First-principles data

baddeleyite (zirconium dioxide), Mg–Ta defect pair (Mg_Zr–Ta_Zr), charge 0, spin 1/2, about C1 symmetry, nucleus: Zr with 7 O at 2.06 to 2.26 Å, 2.26 Å from the atom with the most spin | PBEsol on HSE06 geometries (remark: this charge is never the stable one) | quadrupole coupling eQVzz/h of ⁹¹Zr -27.9 MHz | net spin on the atom (in its Voronoi cell) -0.012 electrons
ordered Hf0.5Zr0.5O2 in Pc, #7, Si–O defect pair (Si_Hf–O_i), polar orthorhombic phase, Hf and Zr in alternate (001) planes, charge +1, spin 1/2, about C1 symmetry, nucleus: Zr with 7 O at 2.03 to 2.31 Å, 2.91 Å from the atom with the most spin | HSE06 hybrid DFT (remark: this charge is never the stable one) | quadrupole coupling eQVzz/h of ⁹¹Zr -45.5 MHz | field-gradient asymmetry η 0.34 | net spin on the atom (in its Voronoi cell) 0.001 electrons | net p spin on the atom (in its PAW sphere) 0.001 electrons